{"formula": "amorphous In-Ga-O with In:Ga = 1:2", "case": "O atom (of a hydroxyl; neighbours Ga at 1.86 Å (which has 4 O), Ga at 1.88 Å (5 O); H at 0.994 Å; 0.99 Å from the defect) at interstitial H (charge +1; as a hydroxyl; nearest metals Ga at 2.5 Å, Ga at 2.6 Å, Ga at 2.8 Å, Ga at 2.9 Å and In at 3.1 Å), broadened by 1 eV, energy scale aligned to the experimental peak of ZnO", "xc": "LAK with a full core hole on r2SCAN geometries", "remark": "such values missed their lab check; a learned potential made the glass; includes a lasting rearrangement of the glass", "onset energy of the oxygen K-edge NEXAFS spectrum at the 0.25 Mb level [eV]": 534.40, "centroid energy of the O K-edge absorption spectrum between 528 and 548 eV [eV]": 539.94, "location of the 1st of 3 maxima in the O K-edge absorption cross-section [eV]": 536.2, "E_peak (O K-edge XAS, 2nd of 3 peaks) [eV]": 538.2, "O K-edge XAS peak energy E_peak (3rd of 3) [eV]": 541.5}
{"formula": "clean TiN(100) slab", "case": "C atom (bonded to H and C, and to Ti of the surface; one of 2 alike) of intact adsorbed C2H2, at a coverage of 0.86/nm²", "xc": "RPBE ΔSCF on r2SCAN+rVV10 geometries", "remark": "its lab check passed, but had no case like this", "C 1s core-level binding energy (CLBE, Fermi-level reference, aligned to one measured peak) [eV]": 282.35}
{"formula": "the reaction CH2C(CH)CH2* → CH2C(C)CH2* + H* on Al-terminated NiAl(100)", "xc": "harmonic transition-state theory on r2SCAN+rVV10//rev-vdW-DF2", "remark": "the same calculation in rev-vdW-DF2 missed its lab check on barriers; an H atom lies under the surface at this top, so a lower path may exist; a much lower path may exist", "log10 of the forward rate constant in s⁻¹ at 200 °C": -5.8, "log10 of the forward rate constant in s⁻¹ at 300 °C": -2.5, "log10 of the forward rate constant in s⁻¹ at 400 °C": -0.2, "log10 of the reverse rate constant in s⁻¹ at 300 °C, per site at unit coverages": 0.3}
{"formula": "hydroxylated α-Al2O3(0001) termination with 15.3 μ-OH/nm²", "case": "Cl atom (in Cl4W; bonded to W; accepting 2 H bonds from O; one of 4 alike) of the adsorbed product of the step O-H* + WCl5 → O-WCl4* + HCl, at a coverage of 0.73/nm²", "xc": "PBEsol ΔSCF on r2SCAN+rVV10 geometries", "remark": "its lab check passed, but had no case like this; the product may have lower forms", "EB(Cl 2p3/2) (adsorbate-free surface E_vac = 0, calibrated to one experimental line) [eV]": 203.36}
{"formula": "bare Mo(110)", "case": "band of the rock of CH3 bonded to Mo and Si (mixed with the rock of CH3 bonded to Si; the highest in wavenumber of 3 such; one mode per cell) at the reacting site before the step Cl* + SiMe3* → SiMe3Cl (earlier: SiMe3Cl dissociates at its bond to Cl), 1.1 nm² cell", "xc": "r2SCAN+rVV10", "remark": "not checked against measurements", "infrared band strength per cell for out-of-plane polarisation [km/mol]": 30}
{"formula": "gaseous SnMe3(Me-amd)", "case": "name: (N,N'-dimethylacetamidinato)trimethyltin", "xc": "G0W0@ωB97X-D3(BJ)//ωB97X-D3(BJ)", "ionization energy of occupied level 1, counted from the highest, degenerate levels grouped [eV]": 7.8}
{"formula": "zircon-type ZrSiO4", "case": "N-on-O substitution next to a missing O atom, energetically preferred configuration in each charge state", "xc": "HSE06", "remark": "not checked against measurements", "minimum principal component of the elastic dipole tensor, charge state -1, Fermi level at the valence band maximum (positive for expansion) [eV]": -3.0, "P2 (principal elastic dipole components ordered P1 ≤ P2 ≤ P3, positive = expansive), q = -1, EF = E_VBM [eV]": 0.1, "maximum principal elastic dipole, charge -1, EF − E_VBM = 0 (positive for expansion) [eV]": 0.9}
{"formula": "hydroxylated monoclinic HfO2(001), with 7.6 bridging OH per nm²", "case": "band of the antisymmetric Hf-O stretch of O bonded to two Hf and Mo (mixed with the skeletal bend at Mo bonded to Cl and five O; skeletal bend at Hf bonded to seven O; one mode per cell) at the reacting site before the step O-H* + O-MoO2Cl* → (O)2MoO2* + HCl (earlier: MoO2Cl2 binds at O-H and loses Cl as HCl), 1.1 nm² cell", "xc": "PBEsol", "remark": "not checked against measurements; less sure, as it couples to atoms that were held", "infrared band strength per cell for out-of-plane polarisation [km/mol]": 54}
{"formula": "amorphous In-Zn-O with In:Zn = 1:1", "case": "O atom (neighbours In at 2.03 Å (which has 5 O), In at 2.12 Å (5 O), In at 2.20 Å (6 O); 2.98 Å from the defect) at interstitial H (charge -1; as H on metal; nearest metals In at 1.8 Å, Zn at 2.6 Å, In at 3.1 Å, Zn at 3.1 Å and Zn at 3.1 Å)", "xc": "LAK on r2SCAN geometries", "remark": "such values missed their lab check; a learned potential made the glass; usually not the lowest form at this charge", "¹⁷O quadrupolar coupling constant C_Q [MHz]": 5.16, "asymmetry parameter of the nuclear quadrupole interaction": 0.56}
{"formula": "wurtzite GaN", "sg": "P63mc", "case": "Ru-on-Ga substitution, charge +2, spin 1/2, about Cs symmetry, nucleus: Ga with 4 N at 1.92 to 2.07 Å, 3.19 Å from the atom with the most spin", "xc": "HSE06", "remark": "the isotropic part lacks core polarization", "⁶⁹Ga isotropic hyperfine coupling [MHz]": 35.4, "⁶⁹Ga anisotropic hyperfine parameter b (A∥ = a + 2b) [MHz]": 7.53}
{"formula": "Sn atom occupying an Ru site in amorphous Ru80P20", "case": "site average", "xc": "r²SCAN", "remark": "not checked against measurements; a learned potential made the glass", "substitutional defect formation energy (bulk Sn and bulk Ru reservoirs) [eV]": 0.00}
{"formula": "a 2-atom Re cluster on bare TiC(100)", "case": "lowest form found, unreacted with the surface", "xc": "PBEsol", "remark": "the same calculation in r2SCAN+rVV10 missed its lab check", "binding energy per atom relative to isolated adatoms (positive = bound) [eV]": 0.34, "energy to remove one atom from the cluster as an isolated adatom [eV]": 0.69, "energy per metal atom referenced to the bulk phase of the metal [eV]": 2.93, "per-atom atomization energy of the supported cluster, to free atoms and the bare surface [eV]": 5.86}